Calculated properties

(10-14)-oriented NiCl2 surface, reaction Ni* + 2 Cl* + C2H6(g) → Ni vacancy + NiCl(C2H5)(g) + HCl(g) at a top Ni atom (originally bonded to 5 Cl), 1.44 nm² surface cell / ωB97M-V//r²SCAN+rVV10 (remark: r2SCAN+rVV10 missed its lab check on which materials etch; another spin state is close in energy) / overall reaction energy per atom removed 5.35 eV
fluorinated α-Al2O3(0001), θ(F) = 15.3 nm⁻², reaction Al* + 3 F* + 2 Si(CH3)3(OCH3)(g) → Al vacancy + AlF(OCH3)2(g) + 2 SiF(CH3)3(g) at a top Al atom (originally bonded to 3 O and 3 F), 1.37 nm² surface cell / rev-vdW-DF2//r²SCAN+rVV10 (remark: r2SCAN+rVV10 missed its lab check on which materials etch) / overall reaction energy per atom removed 3.96 eV
ScF3(100) at its sixfold site, reaction Sc* + 3 F* + 2 Hacac(g) → Sc vacancy + ScF(acac)2(g) + 2 HF(g) at a top Sc atom (originally bonded to 6 F), 1.62 nm² cell / ωB97M-V//r²SCAN+rVV10 (remark: r2SCAN+rVV10 missed its lab check on which materials etch; includes a rearrangement of the surface; the vacancy's form may be peculiar to r2SCAN+rVV10) / overall reaction energy per atom removed 3.27 eV
(10-10)-oriented LaCl3 surface, reaction La* + 3 Cl* + CO(g) → La vacancy + LaCl3(CO)(g) at a top La atom (originally bonded to 8 Cl), 1.96 nm² surface cell / r²SCAN+rVV10 (remark: not checked against measurements) / overall reaction energy per atom removed 4.41 eV
(110)-oriented CuCl surface, reaction Cu* + Cl* + CNCH3(g) → Cu vacancy + CuCl(CNCH3)(g) at a top Cu atom (originally bonded to 3 Cl), 1.60 nm² surface cell / r²SCAN+rVV10 (remark: not checked against measurements; the whole slab distorted, so it may not be the real surface) / overall reaction energy per atom removed 0.49 eV
F-covered amorphous HfO2 (6.7 F atoms/nm²), reaction Hf* + 4 F* + 4 CH4(g) → Hf vacancy + Hf(CH3)4(g) + 4 HF(g) at a top Hf atom (originally bonded to 5 F and 1 O), 1.19 nm² surface cell / rev-vdW-DF2//r²SCAN+rVV10 (remark: r2SCAN+rVV10 missed its lab check on which materials etch; one patch of a glass that a learned potential made; the surface is metastable, as it has a lower form) / overall reaction energy per atom removed 13.02 eV
β-ZrF4(100), reaction Zr* + 4 F* + 4 Al(CH3)3(g) → Zr vacancy + Zr(CH3)4(g) + 4 AlF(CH3)2(g) at a top Zr atom (originally bonded to 6 F), 1.54 nm² cell / ωB97M-V//r²SCAN+rVV10 (remark: r2SCAN+rVV10 missed its lab check on which materials etch) / overall reaction energy per atom removed 4.86 eV
clean (10-10)-oriented slab of wurtzite ZnO, reaction Zn* + 2 CH3SH(g) → Zn vacancy holding 2 H + Zn(SCH3)2(g) at a top Zn atom (originally bonded to 3 O), 1.34 nm² surface cell / r²SCAN+rVV10 (remark: this method missed its lab check on which materials etch) / overall reaction energy per atom removed -0.20 eV
fluorinated bixbyite Y2O3(111) with 3.1 F/nm², reaction Y* + 3 F* + 3 Hhfac(g) → Y vacancy + Y(hfac)3(g) + 3 HF(g) at a top Y atom (originally bonded to 3 O and 3 F), 1.94 nm² surface cell / RPBE//r²SCAN+rVV10 (remark: r2SCAN+rVV10 missed its lab check on which materials etch) / overall reaction energy per atom removed 5.07 eV
fluorinated β-Ga2O3(010), with 11.6 F per nm², reaction Ga* + 3 F* + 2 Hacnac(g) → Ga vacancy + GaF(acnac)2(g) + 2 HF(g) (acnac = 4-iminopent-2-en-2-olate) at a top Ga atom (originally bonded to 3 F and 2 O), 1.37 nm² cell / HSE06-D3(BJ)//r²SCAN+rVV10 (remark: r2SCAN+rVV10 missed its lab check on which materials etch; the surface is metastable, as it has a lower form) / overall reaction energy per atom removed 3.17 eV
β-ZrF4 (100) surface, reaction Zr* + 4 F* + Htfac(g) → Zr vacancy + ZrF3(tfac)(g) + HF(g) (tfac = trifluoroacetylacetonate) at a top Zr atom (originally bonded to 6 F), 1.54 nm² surface cell / ωB97M-V//r²SCAN+rVV10 (remark: r2SCAN+rVV10 missed its lab check on which materials etch) / overall reaction energy per atom removed 3.29 eV
HfO2(-111) (monoclinic, fluorinated surface, 18.3 F/nm²), reaction Hf* + 4 F* + 4 SiBr4(g) → Hf vacancy + HfBr4(g) + 4 SiFBr3(g) at a top Hf atom (originally bonded to already come out onto the surface, 6.3 Å from its site, and has 6 F), rebuilt surface geometry, in-plane cell area 1.31 nm² / r²SCAN+rVV10 (remark: this method missed its lab check on which materials etch; the surface has many rebuilt forms, and lower ones may exist; the surface is metastable, as it has a lower form) / overall reaction energy per atom removed 1.41 eV
CdF2 (bulk) [Fm-3m], etch reaction CdF2(s) + Hhfac(g) → CdF(hfac)(g) + HF(g) / r²SCAN+rVV10 / overall reaction energy per atom removed 2.86 eV
amorphous AlF3, reaction Al* + 3 F* + Hhfac(g) → Al vacancy + AlF2(hfac)(g) + HF(g) at a top Al atom (originally bonded to 5 F), 1.39 nm² surface cell / RPBE//r²SCAN+rVV10 (remark: r2SCAN+rVV10 missed its lab check on which materials etch; one site of one small amorphous model) / overall reaction energy per atom removed 1.78 eV
amorphous HfF4, reaction Hf* + 4 F* + 4 Hhfac(g) → Hf vacancy + Hf(hfac)4(g) + 4 HF(g) at a top Hf atom (originally bonded to 6 F), 1.39 nm² surface cell / ωB97M-V//r²SCAN+rVV10 (remark: r2SCAN+rVV10 missed its lab check on which materials etch; one site of one small amorphous model) / overall reaction energy per atom removed 2.08 eV
amorphous AlOF, reaction Al* + 3 F* + NH3(g) → Al vacancy + AlF3(NH3)(g) at a top Al atom (originally bonded to 4 F and 2 O), rebuilt surface geometry, in-plane cell area 1.39 nm² / ωB97M-V//r²SCAN+rVV10 (remark: not checked against measurements; one site of one small amorphous model) / overall reaction energy per atom removed 3.60 eV